DFT results

AgPd$_4$V in Pmmm, no. 47 by r2SCAN => heat of formation -0.18 eV atom⁻¹
Ba3SrIn in Pmma by r2SCAN => heat of formation -0.25 eV atom⁻¹
La2NiGe3 in P6/mmm by r2SCAN => heat of formation -0.88 eV atom⁻¹
Zn$_2$Pd$_8$Mg in C2/m, no. 12 by r2SCAN => heat of formation -0.42 eV atom⁻¹